Computed values

When interstitially segregated P at the Σ3 (111)[1-10] STGB in bcc W (one P atom per 0.17 nm² of boundary, pulled along its normal at 0 K with the lateral lattice held, 30-site bicrystal 4.5 Å across at its narrowest with boundaries 14 Å apart, strain counted from the clean bicrystal's length, tension positive) is calculated with GGA-PBEsol (remark: not fully relaxed), the normal traction at 18% strain is 15.9 GPa.
When the gas-phase reaction GaMe2(OtBu) → GaMe2 + OtBu is calculated with r2SCAN-D4//PBE0-D3(BJ) (remark: not checked against measurements), the reaction enthalpy for bond cleavage at 298 K is 380.4 kJ mol⁻¹.
When the etch step (*N)2(*NH)Si(OH) + HF(g) → (*N)2(*NH)SiF + H2O(g) (HF replacing OH) on β-Si3N4(0001) with 6.0 NH2 and 6.0 NH per nm² (1.50 nm² cell) is calculated with HSE06-D3(BJ)//r2SCAN+rVV10 with a ωB97M-V cluster correction (remark: r2SCAN+rVV10 missed its lab check on barriers), the forward barrier from the adsorbed state is 1.66 eV, the saddle-point energy relative to the separated-reactant asymptote is 1.01 eV and the reverse barrier from the adsorbed products is 1.72 eV.
We ran r2SCAN (VASP) on B on Ga's site at the antiphase boundary on (110) in GaP (F-43m) (after sliding sideways from the ideal structure, charge 0) and found that its minimum B–P separation for the site nearest the fault plane is 2.040 Å, its B off-site displacement (site nearest the fault plane) is 0.10 Å, its Bader charge of B far from the fault is 0.5 e, its shortest nearest-neighbour distance d(B–P) at a site remote from the fault is 2.058 Å, its distance of the B atom from its ideal site in the bulk-like region far from the fault is 0.01 Å and its relaxation volume at a bulk-like site far from the fault plane is -20.7 Å3.
When an added N atom (bonded to 1 N at 1.38 Å, 2 Ti at 1.99 to 2.04 Å and 1 Hf at 2.28 Å; 1.2 Å outside the electrode's outer plane) at interstitial N (1.2 Å outside the electrode's outer plane) in a stack of amorphous HfO2 between TiN(001) electrodes with 5.2 more O per nm² is calculated with PBEsol ΔSCF on r2SCAN geometries (remark: atoms' shifts narrowly missed their lab check; one small model of the interface; the stack has a lower, rebuilt form; includes a wider rearrangement of the stack), the binding energy of the nitrogen 1s core level from the Fermi energy, calibrated using one experimental line is 397.60 eV, the N 1s XPS chemical shift from the mean line of the electrode interior in the defect-free stack is 0.10 eV, the N 1s ΔBE (initial-state part, ref. mean BE inside the electrode without the defect) is -0.07 eV and the contribution of final-state effects to the nitrogen 1s XPS shift from the mean peak position inside the electrode of the defect-free system is 0.17 eV.
We ran r2SCAN+rVV10 on the reaction Si-O + HCl → Si-Cl + H-O of one molecule with one Si-O bond in amorphous Si2N2O (at one 1.6 Å bond picked as typical, with the attacked Si bonded to 3 O and 1 N, and the leaving O to 2 Si at an angle of 145° to the bond) (remark: this method missed its lab check on reaction energies; a learned potential made the glass; other bonds change too; the attacked bond doesn't fully break) and found that its reaction energy ΔE referenced to the isolated molecule and the bare glass, negative if favorable is 1.61 eV.
We ran B2GP-PLYP-D3(BJ)//ωB97X-D3(BJ) on gaseous NiCl2(NCMe)⁺ (doublet, cation of: (acetonitrile)dichloronickel) and found that its relative electronic energy of the quartet state (doublet = 0) is 0.17 eV.
We ran ωB97M-V//ωB97X-D3(BJ) on the gas-phase dissociative electron attachment e⁻ + MoO(NH2)2 → Mo(NH2)2 + O⁻ (remark: not checked against measurements; a ground state's spin is unsure) and found that its thermodynamic threshold energy at 0 K is 5.06 eV.
We ran HSE06 (partly with r2SCAN force constants) + T-matrix and Boltzmann transport on an O_{i} center in AlN (neutral, 1e20 defects/cm³, averaged over directions) (remark: the same calculation in r2SCAN missed its lab check) and found that its 200 K lattice thermal conductivity is 294 W/(m K), its 400 K lattice thermal conductivity is 141 W/(m K) and its 600 K lattice thermal conductivity is 95.4 W/(m K).
We ran rev-vdW-DF2 on gaseous V(NMe2)4 (from the crystal with space group P-1, 4 formula units per primitive cell) and found that its electric dipole moment is 1.37 D, its lowest harmonic frequency is 36 1/cm and its ⟨V–N⟩ is 1.876 Å.
We ran rev-vdW-DF2//r2SCAN+rVV10 on the reaction F(g) → F(surface) on initially bare CoSi2(111), ending in a Si-Co-Si trilayer, after adsorbing 12.8 F per nm² (1.10 nm² cell) (remark: not checked against measurements; a rebuilt layer, which a real surface needn't reach) and found that its mean reaction energy between zero coverage and this coverage is -5.19 eV.
When a (111)-oriented SrTiO3/CaZrO3 perovskite superlattice (1 and 1 cation planes in turn, stress-free, space group Pc, pseudocubic axes a ≤ b ≤ c, single domain at 0 K and fixed strain) is calculated with DFT-LDA (remark: the same calculation in r2SCAN+rVV10 missed its lab check; the cell is polar, so this may be a frozen ferroelectric's response; omits the quantum motion that keeps real SrTiO3 non-polar), the minimum eigenvalue of the total (electronic + ionic) dielectric tensor is 46.7, the second-largest eigenvalue of the total (electronic + ionic) dielectric tensor is 51.6 and the static dielectric constant ε_s (largest principal component) is 55.3.
When the (311) twin boundary in rutile TiO2 is calculated with HSE (remark: not checked against measurements; may depend on the cell's size), the interfacial energy of the grain boundary is 0.447 J m⁻².
When F hopping between interstitial positions in orthorhombic NiSi (Pnma) (path: the lowest for long-range travel along one line) is calculated with RPBE (remark: not checked against measurements), the diffusion energy barrier is 0.61 eV.
When the rupture of the silicon–silicon bond in a Si(OH)3-SiH3 cluster representing silicon by two molecules of HF in aqueous medium (3 further explicit waters, etchant at 1 mol/L, its parts already together, associative path) is calculated with r2SCAN-D4/SMD//B3LYP-D4 (remark: this method missed its lab check), the ΔG‡(25 °C, largest rise from reactants or any earlier minimum) is 75.3 kJ mol⁻¹ and the log10 of the pseudo-first-order Eyring rate constant per bond in s⁻¹ at 25 °C and 1 mol/L preassociated etchant is -0.4.
When a surface Ru atom (bonded to 6 Al and 4 Ru, and to N and Sn of the adsorbate; 0.2 Å above the adsorbate-free surface's top heavy atom; one of 2 alike) beside intact adsorbed Sn(NMe2)4 on bare RuAl(110) (coverage 1.00 per nm²) is calculated with PBEsol ΔSCF on r2SCAN+rVV10 geometries (remark: its lab check passed, but had no case like this; partly dissociated, with a bond stretched by over 18%; its calibration, in a metal, may not carry over; at best metastable, as a reacted form is lower), the binding energy E_b of the ruthenium 3d5/2 level with respect to the Fermi energy after calibration to one experimental line is 279.11 eV.